1. La5Ge2C2 (Pbam): r2SCAN vibrational free energy at 50 K 35 meV per atom, vibrational free energy at 100 K 30 meV per atom, vibrational free energy at 200 K 6 meV per atom, vibrational free energy at 298 K -27 meV per atom, vibrational free energy at 600 K -172 meV per atom, vibrational free energy at 1000 K -423 meV per atom
2. Sr2Ag(BO3)2 (C2/m): r2SCAN vibrational free energy at 50 K 82 meV per atom, vibrational free energy at 100 K 80 meV per atom, vibrational free energy at 200 K 69 meV per atom, vibrational free energy at 298 K 51 meV per atom, vibrational free energy at 600 K -38 meV per atom, vibrational free energy at 1000 K -208 meV per atom
3. Ag2HgGeS4 (I-42m): r2SCAN vibrational free energy at 50 K 30 meV per atom, vibrational free energy at 100 K 23 meV per atom, vibrational free energy at 200 K -2 meV per atom, vibrational free energy at 298 K -38 meV per atom, vibrational free energy at 600 K -189 meV per atom, vibrational free energy at 1000 K -449 meV per atom
4. AuPS2 (Pm): r2SCAN+rVV10 vibrational free energy at 50 K 44 meV per atom, vibrational free energy at 100 K 39 meV per atom, vibrational free energy at 200 K 21 meV per atom, vibrational free energy at 298 K -7 meV per atom, vibrational free energy at 600 K -132 meV per atom, vibrational free energy at 1000 K -355 meV per atom
5. Na2FeF5 (C2/c): r2SCAN+U vibrational free energy at 50 K 48 meV per atom, vibrational free energy at 100 K 45 meV per atom, vibrational free energy at 200 K 32 meV per atom, vibrational free energy at 298 K 10 meV per atom, vibrational free energy at 600 K -97 meV per atom, vibrational free energy at 1000 K -298 meV per atom
6. Ba3In2P4 (Pnnm): r2SCAN+rVV10 vibrational free energy at 50 K 28 meV per atom, vibrational free energy at 100 K 23 meV per atom, vibrational free energy at 200 K 1 meV per atom, vibrational free energy at 298 K -33 meV per atom, vibrational free energy at 600 K -178 meV per atom, vibrational free energy at 1000 K -430 meV per atom
7. wurtzite ZnTe: r2SCAN+rVV10 vibrational free energy at 50 K 23 meV per atom, vibrational free energy at 100 K 17 meV per atom, vibrational free energy at 200 K -9 meV per atom, vibrational free energy at 298 K -46 meV per atom, vibrational free energy at 600 K -203 meV per atom, vibrational free energy at 1000 K -470 meV per atom
8. Bi2NiGaO6 (R3): r2SCAN+U vibrational free energy at 50 K 55 meV per atom, vibrational free energy at 100 K 52 meV per atom, vibrational free energy at 200 K 41 meV per atom, vibrational free energy at 298 K 21 meV per atom, vibrational free energy at 600 K -78 meV per atom, vibrational free energy at 1000 K -266 meV per atom
9. ErB2C2 (P4/mbm): r2SCAN vibrational free energy at 50 K 109 meV per atom, vibrational free energy at 100 K 108 meV per atom, vibrational free energy at 200 K 102 meV per atom, vibrational free energy at 298 K 90 meV per atom, vibrational free energy at 600 K 27 meV per atom, vibrational free energy at 1000 K -105 meV per atom
10. BiScO3 (P21/c): r2SCAN vibrational free energy at 50 K 57 meV per atom, vibrational free energy at 100 K 54 meV per atom, vibrational free energy at 200 K 43 meV per atom, vibrational free energy at 298 K 23 meV per atom, vibrational free energy at 600 K -76 meV per atom, vibrational free energy at 1000 K -263 meV per atom
11. Ag2GeO3 (P2_12_12_1): r2SCAN vibrational free energy at 50 K 55 meV per atom, vibrational free energy at 100 K 51 meV per atom, vibrational free energy at 200 K 34 meV per atom, vibrational free energy at 298 K 9 meV per atom, vibrational free energy at 600 K -105 meV per atom, vibrational free energy at 1000 K -312 meV per atom
12. Y2CBr2 (R-3m): r2SCAN+rVV10 vibrational free energy at 50 K 36 meV per atom, vibrational free energy at 100 K 32 meV per atom, vibrational free energy at 200 K 15 meV per atom, vibrational free energy at 298 K -14 meV per atom, vibrational free energy at 600 K -142 meV per atom, vibrational free energy at 1000 K -370 meV per atom
13. BeAl2S4 (I-42m): r2SCAN vibrational free energy at 50 K 59 meV per atom, vibrational free energy at 100 K 58 meV per atom, vibrational free energy at 200 K 48 meV per atom, vibrational free energy at 298 K 31 meV per atom, vibrational free energy at 600 K -59 meV per atom, vibrational free energy at 1000 K -235 meV per atom
14. Sr2MnHfSe5 (Cmc2_1): r2SCAN+rVV10 vibrational free energy at 50 K 23 meV per atom, vibrational free energy at 100 K 18 meV per atom, vibrational free energy at 200 K -7 meV per atom, vibrational free energy at 298 K -43 meV per atom, vibrational free energy at 600 K -197 meV per atom, vibrational free energy at 1000 K -462 meV per atom
15. SrCuP (P6_3/mmc): r2SCAN vibrational free energy at 50 K 31 meV per atom, vibrational free energy at 100 K 27 meV per atom, vibrational free energy at 200 K 9 meV per atom, vibrational free energy at 298 K -20 meV per atom, vibrational free energy at 600 K -153 meV per atom, vibrational free energy at 1000 K -389 meV per atom
16. Ti3Ni20B6 (Fm-3m): r2SCAN vibrational free energy at 50 K 52 meV per atom, vibrational free energy at 100 K 50 meV per atom, vibrational free energy at 200 K 40 meV per atom, vibrational free energy at 298 K 21 meV per atom, vibrational free energy at 600 K -76 meV per atom, vibrational free energy at 1000 K -263 meV per atom
17. ZnIrAsO6 (P-31c): r2SCAN vibrational free energy at 50 K 72 meV per atom, vibrational free energy at 100 K 71 meV per atom, vibrational free energy at 200 K 62 meV per atom, vibrational free energy at 298 K 47 meV per atom, vibrational free energy at 600 K -33 meV per atom, vibrational free energy at 1000 K -195 meV per atom
18. PdSnS (P2_13): r2SCAN vibrational free energy at 50 K 33 meV per atom, vibrational free energy at 100 K 30 meV per atom, vibrational free energy at 200 K 12 meV per atom, vibrational free energy at 298 K -16 meV per atom, vibrational free energy at 600 K -145 meV per atom, vibrational free energy at 1000 K -375 meV per atom
19. K3Au3Sb2 (R-3m): r2SCAN+rVV10 vibrational free energy at 50 K 15 meV per atom, vibrational free energy at 100 K 5 meV per atom, vibrational free energy at 200 K -29 meV per atom, vibrational free energy at 298 K -75 meV per atom, vibrational free energy at 600 K -261 meV per atom, vibrational free energy at 1000 K -568 meV per atom
20. Fe3B7O14 (Cc): r2SCAN+U vibrational free energy at 50 K 117 meV per atom, vibrational free energy at 100 K 117 meV per atom, vibrational free energy at 200 K 113 meV per atom, vibrational free energy at 298 K 104 meV per atom, vibrational free energy at 600 K 53 meV per atom, vibrational free energy at 1000 K -63 meV per atom
21. Ag4Sn3Se8 (R-3m): r2SCAN+rVV10 vibrational free energy at 50 K 20 meV per atom, vibrational free energy at 100 K 13 meV per atom, vibrational free energy at 200 K -14 meV per atom, vibrational free energy at 298 K -54 meV per atom, vibrational free energy at 600 K -219 meV per atom, vibrational free energy at 1000 K -497 meV per atom
22. CoAuS2 (P63/mmc): r2SCAN vibrational free energy at 50 K 47 meV per atom, vibrational free energy at 100 K 43 meV per atom, vibrational free energy at 200 K 28 meV per atom, vibrational free energy at 298 K 5 meV per atom, vibrational free energy at 600 K -108 meV per atom, vibrational free energy at 1000 K -316 meV per atom
23. In2Se3 (Imm2): r2SCAN+rVV10 vibrational free energy at 50 K 23 meV per atom, vibrational free energy at 100 K 17 meV per atom, vibrational free energy at 200 K -10 meV per atom, vibrational free energy at 298 K -48 meV per atom, vibrational free energy at 600 K -207 meV per atom, vibrational free energy at 1000 K -478 meV per atom
24. SrIrCl6 (C2/c): r2SCAN+rVV10 vibrational free energy at 50 K 32 meV per atom, vibrational free energy at 100 K 27 meV per atom, vibrational free energy at 200 K 6 meV per atom, vibrational free energy at 298 K -25 meV per atom, vibrational free energy at 600 K -163 meV per atom, vibrational free energy at 1000 K -405 meV per atom
25. K4ZnAs2 (R-3m): r2SCAN+rVV10 vibrational free energy at 50 K 19 meV per atom, vibrational free energy at 100 K 12 meV per atom, vibrational free energy at 200 K -17 meV per atom, vibrational free energy at 298 K -57 meV per atom, vibrational free energy at 600 K -226 meV per atom, vibrational free energy at 1000 K -509 meV per atom
26. Cu2ZnSnSe2S2 (Fmm2): r2SCAN vibrational free energy at 50 K 31 meV per atom, vibrational free energy at 100 K 26 meV per atom, vibrational free energy at 200 K 5 meV per atom, vibrational free energy at 298 K -26 meV per atom, vibrational free energy at 600 K -165 meV per atom, vibrational free energy at 1000 K -408 meV per atom
27. LaMg2TaN4 (Pmn21): r2SCAN vibrational free energy at 50 K 68 meV per atom, vibrational free energy at 100 K 66 meV per atom, vibrational free energy at 200 K 57 meV per atom, vibrational free energy at 298 K 40 meV per atom, vibrational free energy at 600 K -46 meV per atom, vibrational free energy at 1000 K -216 meV per atom
28. Cu2B2Se3S (C2): r2SCAN vibrational free energy at 50 K 51 meV per atom, vibrational free energy at 100 K 49 meV per atom, vibrational free energy at 200 K 36 meV per atom, vibrational free energy at 298 K 13 meV per atom, vibrational free energy at 600 K -93 meV per atom, vibrational free energy at 1000 K -292 meV per atom
29. Dy2O3 (Ia-3): r2SCAN vibrational free energy at 50 K 57 meV per atom, vibrational free energy at 100 K 55 meV per atom, vibrational free energy at 200 K 44 meV per atom, vibrational free energy at 298 K 25 meV per atom, vibrational free energy at 600 K -71 meV per atom, vibrational free energy at 1000 K -255 meV per atom
30. Sr4BiPO (I4mm): r2SCAN+rVV10 vibrational free energy at 50 K 26 meV per atom, vibrational free energy at 100 K 20 meV per atom, vibrational free energy at 200 K -4 meV per atom, vibrational free energy at 298 K -40 meV per atom, vibrational free energy at 600 K -192 meV per atom, vibrational free energy at 1000 K -454 meV per atom
31. Hf3GeN2 (P63/mmc): r2SCAN vibrational free energy at 50 K 48 meV per atom, vibrational free energy at 100 K 45 meV per atom, vibrational free energy at 200 K 30 meV per atom, vibrational free energy at 298 K 6 meV per atom, vibrational free energy at 600 K -107 meV per atom, vibrational free energy at 1000 K -315 meV per atom
32. BaTeO4 (P21/c): r2SCAN vibrational free energy at 50 K 64 meV per atom, vibrational free energy at 100 K 62 meV per atom, vibrational free energy at 200 K 50 meV per atom, vibrational free energy at 298 K 30 meV per atom, vibrational free energy at 600 K -66 meV per atom, vibrational free energy at 1000 K -249 meV per atom